formula & symmetry & case & method & remark & result \\
\hline
amorphous Si3N4 with 4.3 F and 4.3 NH per nm² & - & band of the Si-F stretch of F bonded to Si (the higher in wavenumber of 2 such; one mode per cell), 1.2 nm² cell & r2SCAN+rVV10 & such values missed their lab check in r2SCAN+rVV10; one small patch, and a learned potential made the glass & harmonic wavenumber 937 1/cm; harmonic frequency ω of the deuterated analog (D for H) 936 1/cm \\
the aqueous cleavage of the Si-F bond of Si(SiH3)3-F (a cluster model of silicon after a halogen's etch) by HO2⁻ (keeping its O-O bond) & - & 3 further explicit waters, etchant at 1 mol/L, associative path & ωB97M-V/SMD//B3LYP-D4 & this method missed its lab check; the change with temperature is unreliable; another of the molecules may react from a side branch more easily & ΔG‡ at 80 °C (maximum rise in G from the reactants or any prior minimum) 42.1 kJ mol⁻¹ \\
MoOCl₄* → MoCl₄* + O* on Mo(321) already carrying 5.4 × 10¹⁴ Si adatoms/cm² & - & surface cell area 1.11 nm² & RPBE//rev-vdW-DF2 & the barrier may be too high, as the path starts above the reactants' lowest state; further bonds break past the saddle & saddle-point energy with respect to the gaseous reactant -1.62 eV \\
nickel silicide NiSi & Pnma, #62 & pair of substitutional Ge on the Si site and off-centre substitutional O on the Ni site, MnP-type, 96-site supercell, pair separation 2.95 Å, lattice-site separation 2.26 Å, no common host neighbors, O coordinated by 3 Si & r²SCAN & - & shortest O-Si interatomic distance 1.74 Å; displacement of O from the ideal lattice site 1.15 Å \\
bare Ni(111) & - & O atom (in C6H5CoO; bonded to C, and to Ni of the surface) of the adsorbed product of the step CoCp(CO)2 → Co(C5H5)(CO)* + CO*, coverage 1.20 per nm² & r2SCAN ΔSCF on r2SCAN+rVV10 geometries & its lab check passed, but had no case like this; the product may have lower forms & O 1s core-level binding energy (CLBE, Fermi-level reference, aligned to one measured peak) 530.84 eV \\
aluminum nitride AlN & - & C at the N position adjacent to Sc at the Al position (CN–ScAl), 0 charge state, S = 1/2, near-C3v symmetry & HSE06 & - & total spin population on the Al atoms 0.04 electrons; total spin population on the C atoms 0.68 electrons; total spin population on the N atoms 0.15 electrons; total spin population on the Sc atoms 0.14 electrons \\
LuCu₂ intermetallic & Imma, #74 & - & PBEsol & not checked against measurements & ballistic-limit conductance per cross-sectional area, current crossing the (001) plane 0.527 ×10¹⁵ S/m²; ballistic-limit conductance per cross-sectional area, current crossing the (100) plane 0.749 ×10¹⁵ S/m²; ballistic-limit conductance per cross-sectional area, current crossing the (010) plane 0.519 ×10¹⁵ S/m²; ballistic-limit conductance per cross-sectional area, current crossing the (110) plane 0.740 ×10¹⁵ S/m²; ballistic-limit conductance per cross-sectional area, current crossing the (101) plane 0.706 ×10¹⁵ S/m²; ballistic-limit conductance per cross-sectional area, current crossing the (011) plane 0.526 ×10¹⁵ S/m² \\
solid In2(OtBu)6 & - & molecular crystal, space group P1̄, Z = 1 per primitive cell, ordered model of a disordered crystal & r2SCAN+rVV10//rev-vdW-DF2 & the same calculation in rev-vdW-DF2 missed its lab check on differences between like compounds; melting and decomposition are ignored; a very soft mode may overstate the entropy and pressure & log10 of the vapor pressure in Pa at 125 °C -0.2 \\